formula, system, method, remark, result
reaction MoCp(CO)2(NO)* → MoCp(CO)(NO)* + CO* on Mo(110) precovered with 6.8 O per nm², surface cell area 1.75 nm², harmonic transition-state theory on RPBE//rev-vdW-DF2, "an adsorbed state may be short-lived; the barrier may be too high, as the path starts above the reactants' lowest state; may be too fast, as any rise to the separated fragments isn't counted", log10 of the forward rate coefficient in s⁻¹ at 200 °C 2.4; log10 of the forward rate coefficient in s⁻¹ at 300 °C 4.3; log10 of the forward rate coefficient in s⁻¹ at 400 °C 5.7
reaction Ir(MeCp)(cod)* + O* → Ir(cyclo[CH2CH2CHCHCH2CHCHCH])(MeCp)* + OH* on Ir(100), "cod: 1,5-cyclooctadiene", harmonic transition-state theory on rev-vdW-DF2, this method missed its lab check on barriers, "log10 of the forward rate coefficient in s⁻¹ per surface site at 200 °C, for unit coverages of the reactants 3.4; log10 of the forward rate coefficient in s⁻¹ per surface site at 300 °C, for unit coverages of the reactants 5.0; log10 of the forward rate coefficient in s⁻¹ per surface site at 400 °C, for unit coverages of the reactants 6.2"
chlorine-assisted abstraction CH3CH2OH* + Cl* → CH3CH2O* + HCl* on Ru(0001) precovered with 5.9 Cl per nm², surface cell area 1.02 nm², harmonic transition-state theory on r2SCAN+rVV10//rev-vdW-DF2, the same calculation in rev-vdW-DF2 missed its lab check on clean surfaces' barriers, "log10 of the forward rate coefficient in s⁻¹ per surface site at 200 °C, for unit coverages of the reactants -5.9; log10 of the forward rate coefficient in s⁻¹ per surface site at 300 °C, for unit coverages of the reactants -2.7; log10 of the forward rate coefficient in s⁻¹ per surface site at 400 °C, for unit coverages of the reactants -0.5; log10 of the reverse rate coefficient in s⁻¹ per surface site at 300 °C, for unit coverages of the reacting species 5.9"
surface decomposition of CH2CHC* to CHCHC* + H* on the Al termination of Ni2Al3(10-11), -, harmonic transition-state theory on optB88-vdW//rev-vdW-DF2, the same calculation in rev-vdW-DF2 missed its lab check on barriers, "log10 of the forward rate coefficient in s⁻¹ at 200 °C 3.5; log10 of the forward rate coefficient in s⁻¹ at 300 °C 5.2; log10 of the forward rate coefficient in s⁻¹ at 400 °C 6.4; log10 of the reverse rate coefficient in s⁻¹ per surface site at 300 °C, for unit coverages of the reacting species 3.5"
SiClN(C(CH3)(NCH3))(CH3)* → SiN(C(CH3)(NCH3))(CH3)* + Cl* on the Co/Si-terminated CoSi2(110) surface, -, harmonic transition-state theory on RPBE//rev-vdW-DF2, the saddle is mainly another motion than the bond's breaking, "log10 of the forward rate coefficient in s⁻¹ at 200 °C 0.9; log10 of the forward rate coefficient in s⁻¹ at 300 °C 3.0; log10 of the forward rate coefficient in s⁻¹ at 400 °C 4.4; log10 of the reverse rate coefficient in s⁻¹ per surface site at 300 °C, for unit coverages of the reacting species -4.4"
the reaction PFO* → PF* + O* on Rh(100), -, harmonic transition-state theory on RPBE//rev-vdW-DF2, -, "log10 of the forward rate coefficient in s⁻¹ at 200 °C 0.6; log10 of the forward rate coefficient in s⁻¹ at 300 °C 2.8; log10 of the forward rate coefficient in s⁻¹ at 400 °C 4.3; log10 of the reverse rate coefficient in s⁻¹ per surface site at 300 °C, for unit coverages of the reacting species -0.3"
reaction cyclo[CCCCHCH]* → CCHCHCC* on Al-terminated D023-ZrAl3(110), -, harmonic transition-state theory on RPBE//rev-vdW-DF2, -, log10 of the forward rate coefficient in s⁻¹ at 200 °C 4.1; log10 of the forward rate coefficient in s⁻¹ at 300 °C 5.7; log10 of the forward rate coefficient in s⁻¹ at 400 °C 6.8; log10 of the reverse rate constant in s⁻¹ at 300 °C 7.2
the reaction Si3H8* → SiH3SiHSiH3* + H* on Ru/Si-terminated CsCl-type RuSi(110) precovered with 2.1 tmm per nm², "0.97 nm² cell, tmm: trimethylenemethane", harmonic transition-state theory on RPBE//rev-vdW-DF2, "an adsorbate has partly split; it may split as it lands; the barrier may be far too high, as the path may not begin at the reactant's lowest pose", log10 of the forward rate coefficient in s⁻¹ at 200 °C 5.5; log10 of the forward rate coefficient in s⁻¹ at 300 °C 7.2; log10 of the forward rate coefficient in s⁻¹ at 400 °C 8.4
H2* + Cl* → HCl* + H* step on Co/Si-terminated CoSi(100) bearing a Cl precoverage of 8.5 atoms per nm², surface cell area 1.17 nm², harmonic transition-state theory on optB88-vdW//rev-vdW-DF2, "the same calculation in rev-vdW-DF2 missed its lab check on clean surfaces' barriers; the surface itself rearranges; the layer rearranges into a higher form than its reference, and a lower one may exist; the barrier may be too high, as the path starts above the reactants' lowest state", "log10 of the forward rate coefficient in s⁻¹ per surface site at 200 °C, for unit coverages of the reactants 4.2; log10 of the forward rate coefficient in s⁻¹ per surface site at 300 °C, for unit coverages of the reactants 5.7; log10 of the forward rate coefficient in s⁻¹ per surface site at 400 °C, for unit coverages of the reactants 6.7"
reaction Ti(CH3CH(CH3)O)4* → Ti(CH3CH(CH3)O)3(CH3C(CH3)O)* + H* on Si-terminated C54-TiSi2(111) precovered with 13.2 H per nm², surface cell area 1.82 nm², harmonic transition-state theory on rev-vdW-DF2, "this method missed its lab check on clean surfaces' barriers; the surface itself rearranges; the layer has a lower arrangement that the search missed; the layer rearranges into a higher form than its reference, and a lower one may exist; the search may have missed a lower arrangement of the layer; may include a further rebuilding of the surface; may be too fast, as any rise to the separated fragments isn't counted", log10 of the forward rate coefficient in s⁻¹ at 200 °C -2.8; log10 of the forward rate coefficient in s⁻¹ at 300 °C 0.1; log10 of the forward rate coefficient in s⁻¹ at 400 °C 2.1
reaction Ni(iPr-dad)2* → Ni(CH3CH(CH3)NCHCHNC(CH3)CH3)(iPr-dad)* + H* on Ni/Si-terminated NiSi(111) precovered with 3.9 Cl per nm², "1.54 nm² cell, iPr-dad: 1,4-diisopropyl-1,4-diazabutadiene", harmonic transition-state theory on RPBE//rev-vdW-DF2, "includes a transfer of charge that depends on the cell, and is probably overstated; the layer rearranges into a higher form than its reference, and a lower one may exist; the search may have missed a lower arrangement of the layer; may be too fast, as any rise to the separated fragments isn't counted; the reactant is unbound in this method, so this means little", log10 of the forward rate coefficient in s⁻¹ at 200 °C -1.5; log10 of the forward rate coefficient in s⁻¹ at 300 °C 0.8; log10 of the forward rate coefficient in s⁻¹ at 400 °C 2.4
decomposition of surface-bound CH3CH to surface-bound CH3 and CH on aluminum-terminated NiAl(100), -, harmonic transition-state theory on rev-vdW-DF2, this method missed its lab check on barriers, "log10 of the forward rate coefficient in s⁻¹ at 200 °C -6.6; log10 of the forward rate coefficient in s⁻¹ at 300 °C -3.1; log10 of the forward rate coefficient in s⁻¹ at 400 °C -0.6; log10 of the reverse rate coefficient in s⁻¹ per surface site at 300 °C, for unit coverages of the reacting species -8.4"
reaction (Cp)* → cyclo[CCHCHCHCH]* + H* on Al/Cu-terminated θ-CuAl2(101), -, harmonic transition-state theory on r2SCAN+rVV10//rev-vdW-DF2, the same calculation in rev-vdW-DF2 missed its lab check on barriers, "log10 of the forward rate coefficient in s⁻¹ at 200 °C -1.3; log10 of the forward rate coefficient in s⁻¹ at 300 °C 1.2; log10 of the forward rate coefficient in s⁻¹ at 400 °C 3.0; log10 of the reverse rate coefficient in s⁻¹ per surface site at 300 °C, for unit coverages of the reacting species 3.3"
"scission of SiH3CH3* into CH3* and SiH3* on Si-terminated MoSi2 (112) in its tetragonal form, precovered with 8.1 Cl atoms per nm²", surface cell area 1.24 nm², harmonic transition-state theory on optB88-vdW//rev-vdW-DF2, "the same calculation in rev-vdW-DF2 missed its lab check on clean surfaces' barriers; the surface itself rearranges; the layer has a lower arrangement that the search missed; the layer rearranges into a higher form than its reference, and a lower one may exist; may include a further rebuilding of the surface", log10 of the forward rate coefficient in s⁻¹ at 200 °C -17.6; log10 of the forward rate coefficient in s⁻¹ at 300 °C -12.6; log10 of the forward rate coefficient in s⁻¹ at 400 °C -9.1
C6H6* to CHCHCHCHCHCH* step on Pt(111), -, harmonic transition-state theory on rev-vdW-DF2, this method missed its lab check on barriers, log10 of the forward rate coefficient in s⁻¹ at 200 °C -6.1; log10 of the forward rate coefficient in s⁻¹ at 300 °C -2.6; log10 of the forward rate coefficient in s⁻¹ at 400 °C -0.2; log10 of the reverse rate constant in s⁻¹ at 300 °C 5.5; log10 of the reactive uptake coefficient per gas-surface collision at T = 300 °C -2.8
reaction H2O* + O* → 2 OH* on Si-terminated HfSi(210) (axes b < c < a), -, harmonic transition-state theory on rev-vdW-DF2, this method missed its lab check on barriers, "log10 of the forward rate coefficient in s⁻¹ per surface site at 200 °C, for unit coverages of the reactants 8.3; log10 of the forward rate coefficient in s⁻¹ per surface site at 300 °C, for unit coverages of the reactants 9.0; log10 of the forward rate coefficient in s⁻¹ per surface site at 400 °C, for unit coverages of the reactants 9.5; log10 of the reverse rate coefficient in s⁻¹ per surface site at 300 °C, for unit coverages of the reacting species 9.0"